Formula  Space group  System  Functional  Remark  Result  experiment
beta-Si3N4  P63/m  -0.5% uniaxial strain along [0001]  DFT (PBEsol)  -  hole eff. mass (directional harmonic avg.) 1.026 m0; strain energy Es 0.490 meV/atom; longitudinal stress in uniaxial tension (+) or compression (−) -2.446 GPa  -
La2YAlO6  P4/mmm  -  DFT (PBEsol)  doubtful  hole eff. mass (directional harmonic avg.) 0.666 m0  -
Sc5Ga2N7  C2/m  -  DFT (PBEsol)  -  hole eff. mass (directional harmonic avg.) 0.434 m0  -
NbLuO4  #65  -  DFT (PBE)  -  hole eff. mass (directional harmonic avg.) 3.462 m0; G_VRH 83.51 GPa; aggregate Young's modulus Y (VRH) 216.3 GPa; Hill-averaged Poisson ratio 0.295; longitudinal wave speed cL in a polycrystal 6.405 km s⁻¹  -
Lu2RbCsSe4  #2  atomic ordering with P-1 symmetry  PBE+D3(BJ)  -  hole eff. mass (directional harmonic avg.) 0.397 m0  -
SnTiHfSiO8  #119  at p = 16 GPa  DFT (PBEsol)  -  hole eff. mass (directional harmonic avg.) 1.369 m0  -
Zr2Pb3S7  #139  -  DFT (PBEsol)  doubtful: the gap is so narrow that the bands may be inverted  hole eff. mass (directional harmonic avg.) 0.874 m0  -
Ti2SrBaO6  #160  +2% (0001) biaxial strain  DFT (PBEsol)  -  hole eff. mass (directional harmonic avg.) 1.220 m0; strain energy Es 9.626 meV/atom; ⟨σ∥⟩ (tension positive) 6.222 GPa  -
Cu3TeS3Cl  #160  (0001) plane strained biaxially by +3%, remaining dimensions unchanged  WC  doubtful  hole eff. mass (directional harmonic avg.) 0.630 m0  -
ordered Sn0.1Si0.4Ge0.5  #82  -0.8% strain applied along the [001] axis  DFT (LDA)  -  hole eff. mass (directional harmonic avg.) 0.172 m0; strain energy Es 0.461 meV/atom; longitudinal stress in uniaxial tension (+) or compression (−) -0.855 GPa  -
AlGa2SbAs2  #6  -  DFT (r2SCAN)  -  hole eff. mass (directional harmonic avg.) 0.137 m0  -
CoLiOSe  #160  at p = 1.5 GPa  DFT (PBEsol)  -  hole eff. mass (directional harmonic avg.) 3.206 m0  -
TiO2  #227  (110) plane strained biaxially by -2.25%, remaining dimensions unchanged  GLLB-SC  doubtful  hole eff. mass (directional harmonic avg.) 1.637 m0  unstrained TiO2 (anatase, I41/amd): hole mass = 0.8 m_e (298 K)
TiS2  #29  -  DFT (r2SCAN)  -  hole eff. mass (directional harmonic avg.) 0.417 m0  -
Ag3AsO3  #161  (0001) plane strained biaxially by +2%, remaining dimensions unchanged  AM05  -  hole eff. mass (directional harmonic avg.) 1.167 m0  -
ordered Hf0.5Zr0.5Cl4  #3  -  rev-vdW-DF2  doubtful  hole eff. mass (directional harmonic avg.) 1.953 m0  -
Ga3AlIn2N6  P31m  -  TPSS  -  hole eff. mass (directional harmonic avg.) 0.363 m0  -
AuIn2Cl3  #164  -  DFT (PBE)  -  hole eff. mass (directional harmonic avg.) 0.577 m0  -
NbPb2YO6  #123  at the lattice parameters of ScPb2NbO6  DFT (r2SCAN)  doubtful  hole eff. mass (directional harmonic avg.) 0.670 m0  -
Tl2SnGeCl6  Pm  -  DFT (LDA)  -  hole eff. mass (directional harmonic avg.) 0.868 m0  -
Sc2Ge2Te5  P-3m1  -0.5% biaxial strain in the (11-20) plane  r2SCAN+rVV10  doubtful  hole eff. mass (directional harmonic avg.) 0.589 m0  -
MgNaF3  #221  -  DFT (LDA)  doubtful  hole eff. mass (directional harmonic avg.) 2.624 m0  -
InGa2Al2N5  R3m  +3% uniaxial strain along [1-100], other dimensions held  DFT (PBEsol)  -  hole eff. mass (directional harmonic avg.) 0.579 m0; strain energy Es 10.17 meV/atom; longitudinal stress in uniaxial tension (+) or compression (−) 9.231 GPa  -
tetragonal PbCsI3  -  at the lattice parameters of CsSnI3  DFT (r2SCAN)  -  hole eff. mass (directional harmonic avg.) 0.201 m0  -
In3GaSe2S2  P3m1  -2% biaxial strain in the (0001) plane  PBE+D3(BJ)  -  hole eff. mass (directional harmonic avg.) 0.267 m0; strain energy Es 6.465 meV/atom; ⟨σ∥⟩ (tension positive) -1.958 GPa  -
Mg3Cs2N2Se  #191  -  DFT (PBE)  doubtful: the gap is so narrow that the bands may be inverted  hole eff. mass (directional harmonic avg.) 0.294 m0  -
GaScP2O8  #81  -1% (001) biaxial strain  DFT (r2SCAN)  doubtful  hole eff. mass (directional harmonic avg.) 6.114 m0  -
Pb2AlTaO6  P4/mmm  -  DFT (PBEsol)  -  hole eff. mass (directional harmonic avg.) 0.470 m0  -
Sn4ZrS8Se2  #156  -  r2SCAN+rVV10  -  hole eff. mass (directional harmonic avg.) 0.604 m0  -
SnZrHf2O8  #65  at p = 6 GPa  DFT (PBE)  -  hole eff. mass (directional harmonic avg.) 1.848 m0  -
cubic ZrPbO3  -  -  RPBE  doubtful  hole eff. mass (directional harmonic avg.) 1.620 m0  -
Sn3Ge4SeTe6  #8  -  DFT (r2SCAN)  -  hole eff. mass (directional harmonic avg.) 0.291 m0  -